Simulation summary

MACE-MPA-0 (machine-learned potential) predicts that RuAsTe (P21/c) (+5.4% shear strain between [100] and [010]) has a wavenumber of the lowest-lying optical phonon at the Brillouin zone centre (negative if imaginary) of 87.28 cm^-1. DFT-r2SCAN gives MgLuNS (P4/mmm) a theoretical E$_g$^dir of 1.354 eV.